First-principles data

| crystal | space group | system | functional | remark | result |
|---|---|---|---|---|---|
| α-quartz SiO2 | - | P–O complex (P(Si)–O(i)), q = -1 | r²SCAN | such values missed their lab check | initial-state chemical shift of the oxygen 1s binding energy for one atom 0.8 Å from the centre of the defect, referenced to the perfect lattice -1.78 eV; oxygen 1s initial-state core-level shift (CLS) in binding energy with respect to the pristine crystal, for the one atom with the lower value among 2 inequivalent types 1.8 Å from the center of the defect -1.89 eV; O 1s BE(defective) − BE(pristine), initial state only, single atom, higher-valued of 2 kinds of site at 1.8 Å from the defect centre -1.46 eV; initial-state chemical shift of the oxygen 1s binding energy for one atom 2.1 Å from the centre of the defect, referenced to the perfect lattice -0.51 eV; initial-state chemical shift of the oxygen 1s binding energy for one atom 2.2 Å from the centre of the defect, referenced to the perfect lattice -0.65 eV; initial-state chemical shift of the oxygen 1s binding energy for one atom 2.9 Å from the centre of the defect, referenced to the perfect lattice -1.54 eV |
| monoclinic HfO2 | #14 | F–N complex (FO–NO), O site (3 × Hf, 2.04–2.14 Å) + O site (4 × Hf, 2.14–2.25 Å), q = 0 | r²SCAN | such values missed their lab check | initial-state chemical shift of the oxygen 1s binding energy for one atom 3.5 Å from the centre of the defect, referenced to the perfect lattice 0.08 eV; initial-state chemical shift of the oxygen 1s binding energy for one atom 3.8 Å from the centre of the defect, referenced to the perfect lattice 0.18 eV; initial-state chemical shift of the oxygen 1s binding energy for one atom 4.7 Å from the centre of the defect, referenced to the perfect lattice -0.18 eV; initial-state chemical shift of the oxygen 1s binding energy for one atom 5.0 Å from the centre of the defect, referenced to the perfect lattice 0.20 eV; initial-state chemical shift of the oxygen 1s binding energy for one atom 5.2 Å from the centre of the defect, referenced to the perfect lattice 0.16 eV |